We ran r²SCAN on Cu-site Ru in delafossite InCuO2 (No. 166) (1 out of 7) (remark: doubtful: the run may have ended in a false, metastable or unconverged electronic or spin state) and found that its net spin moment of the cell is 3.074 μB and its largest spin moment on one atom is 1.753 μB.

We ran MS1 on a neutral Cs vacancy in CsH6AsC2Se2 (C2/c) (48-atom cell) and found that its net spin moment of the cell is 1 μB and its largest spin moment on one atom is 0.115 μB.

When Ru substituting for Be in zinc-blende BeSe (F-43m) (1 in 27) is calculated with r²SCAN, the net spin moment of the cell is 2 μB and the largest spin moment on one atom is 1.323 μB.

We ran r²SCAN+rVV10 on a neutral Ga vacancy (site 2 of 7) in Ga7P4As2Sb (Cm) (42-atom cell) (remark: doubtful: the moment doesn't fit the electron count, so bands are partly filled on this k-mesh) and found that its net spin moment of the cell is 2 μB and its largest spin moment on one atom is 0.352 μB.

We ran LDA on In substituting for V in NbVO5 (Pnma) (1 in 4) (remark: doubtful) and found that its net spin moment of the cell is 2.002 μB.

When Sr-site Sc in tetragonal double perovskite WZnSr2O6 (1 out of 6) is calculated with r²SCAN, the net spin moment of the cell is 1 μB and the largest spin moment on one atom is 0.199 μB.

When a neutral Sc monovacancy (site 3 of 3) in GaIn2Sc3N6 (No. 38) (supercell size: 24 atoms) is calculated with r²SCAN (remark: doubtful: the moment doesn't fit the electron count, so bands are partly filled on this k-mesh), the net spin moment of the cell is 2.892 μB and the largest spin moment on one atom is 0.622 μB.

We ran r²SCAN on a neutral Pb monovacancy (site 2 of 2) in Pb2NaKBr6 (No. 146) (supercell size: 30 atoms) and found that its net spin moment of the cell is 0.000 μB and its largest spin moment on one atom is 0.000 μB.